r²SCAN+rVV10 run on Ta8Co (I4/mmm), -1% biaxial strain in the (001) plane finished: average DOS within approximately ±0.2 eV of the Fermi level = 0.799 states/eV per atom, elastic strain energy = 3.115 meV atom⁻¹, half-trace of the in-plane stress tensor (compression negative) = -3.084 GPa
PET-OMat-S (machine-learned potential) run on Ti2CoAl5 (P4/mmm) (remark: without LO-TO splitting) finished: highest-frequency Γ mode without LO–TO splitting = 385 cm^-1